Computed values

formula; theory; remark; thermochemical threshold energy at 0 K [eV]
GaCl₂⁺ + SiH₃O + 2e⁻ channel in electron ionization of gas-phase GaCl₂(OSiH₃); r2SCAN-D4//ωB97X-D3(BJ); not checked against measurements; 12.44